We ran r2SCAN on r2SCAN+rVV10 geometries on a C atom (bonded to 3 H and Si) of intact adsorbed SiMe(OMe)3 on bare Cu(111) (coverage 1.14 per nm²) (remark: the hole is probably overscreened in this small cell) and found that its Bader charge of C (with the core hole, counting its charge) is -1.45 e and its adsorbate's gain of Bader electrons with the core hole (which overstates the charge transfer) is 0.45.

We ran HSE06-D3(BJ)//r2SCAN+rVV10 on the etch step F2(g) → F (on 1 In and 1 O) + F (on 2 In), with the surface's In-O parted (F2 breaking its F-F bond) on clean bixbyite In2O3(111) surface (1.78 nm² surface cell) (remark: not checked against measurements) and found that its adsorption energy before reaction (negative if bound) is 0.12 eV, its reaction energy (from the separated reactants to the product) is -2.71 eV and its energy of the same dissociation (from the separated reactants to its lowest product found, which may be bonded otherwise than in the equation) is -2.98 eV.

We ran r2SCAN+rVV10 on the band of the Al-O stretch of O bonded to Al and Ga (mixed with the Ga-O stretch of O bonded to Al and Ga; one mode per cell) at the reacting site after the step AlMe2* → AlMe* + Me* (earlier: AlMe3 monomer dissociates at its bond to Me) on clean a-InGaZnO4 (cell area 1.2 nm²) (remark: one small patch, and a learned potential made the glass; the product may have lower forms) and found that its mean length of the stretching bonds is 1.690 Å, its Cartesian force constant between the bond's two atoms (along the bond) is 24.4 eV/Å² and its share of the named motion in the band is 71 %.

When a layer of atomic fluorine on the (111) surface of palladium (10.1 F/nm²) is calculated with RPBE on rescaled rev-vdW-DF2 geometries (remark: the same calculation in rev-vdW-DF2 missed its lab check on pure metals; metastable, as a structure with a displaced host atom lies lower), the mean adsorption energy per F atom (F taken from gaseous HF minus ½ H2, negative if exothermic) is 1.06 eV.

We ran optB86b-vdW on r2SCAN geometries on a Rh dopant on a B site in ZrB2 (P6/mmm, #191) (remark: not checked against measurements; may not be converged with the cell's size) and found that its solution energy (against bulk Rh and bulk B) is 4.23 eV.

We ran optB88-vdW//rev-vdW-DF2 on CH3Br* dissociation to CH3* + Br* on the (110) face of Al-terminated D0₂₃ (ZrAl3-type) ZrAl3 (remark: not checked against measurements) and found that its reaction energy (each species adsorbed separately) is -2.04 eV.

When an O atom (bonded to 3 In and 1 Zn; 3.86 Å from the defect) at interstitial H (charge +1; as a hydroxyl; nearest metals Zn at 2.3 Å, In at 2.6 Å, In at 2.7 Å, In at 2.7 Å and In at 2.8 Å) in a-In-Zn-O (cation ratio In:Zn = 2:1) is calculated with r²SCAN (remark: such values missed their lab check; a learned potential made the glass; the structure isn't a minimum in HSE06; the sign means little, as η is near 1), the quadrupole coupling C_Q of ¹⁷O is -1.14 MHz and the field-gradient asymmetry η is 0.98.

We ran r2SCAN+rVV10//rev-vdW-DF2 on CH2CNCH2 adsorbed on the Al/Cu-terminated (001) surface of η2-CuAl, indexed with b < c < a (remark: the same calculation in rev-vdW-DF2 missed its lab check) and found that its formation energy (against CH4(g), NH3(g) and H2(g)) is 3.60 eV.

We ran r2SCAN+rVV10 on the band of the in-plane vibration of H bonded to three Mo (the highest in wavenumber of 3 such; 2 modes per cell) at the reacting site after the step SiH2* → SiH* + H* (earlier: SiH4 dissociates at its bond to H, then the fragment gives H to the face) on clean Mo(110) surface (cell area 1.1 nm²) (remark: such values missed their lab check in r2SCAN+rVV10; the product may have lower forms) and found that its harmonic wavenumber (intensity-weighted mean) is 931 cm-1 and its harmonic wavenumber with D in place of H is 660 cm-1.

We ran LDA on an anatase-type TiO2–SnO2 superlattice with (100) stacking (3 and 1 cation planes in turn, stress-free, space group Pmma, the ideal anatase cell's axes) (remark: the same calculation in PBEsol on the r2SCAN+rVV10 structure missed its lab check) and found that its optical permittivity along a is 6.07, its optical permittivity along b is 5.79 and its optical permittivity along c is 5.60.

We ran r2SCAN on HSE06 geometries on the complex formed by a substitutional Au atom and the vanadium interstitial in diamond cubic Si (Fd-3m, #227) (charge 0, spin 1, about C3v symmetry, nucleus: Si with 4 Si at 2.32 to 2.42 Å and 1 V at 2.51 Å, 2.51 Å from the atom with the most spin, mean of 3 alike) and found that its net spin on the atom (in its Voronoi cell) is 0.036 electrons.

When perovskite BaZrO3 with 2 Er substituting for Zr and 1 O vacancy per 8 formula units (lowest-energy arrangement found, fully relaxed cell, space group Pmm2, pseudocubic a ≤ b ≤ c) is calculated with PBEsol on r2SCAN+rVV10 geometries (remark: not checked against measurements), the mean Born effective charge of Ba along a is 2.78 e, the mean Born effective charge of Ba along b is 2.64 e, the mean Born effective charge of Ba along c is 2.72 e, the mean Born effective charge of Zr along a is 6.02 e, the mean Born effective charge of Zr along b is 5.78 e and the mean Born effective charge of Zr along c is 5.78 e.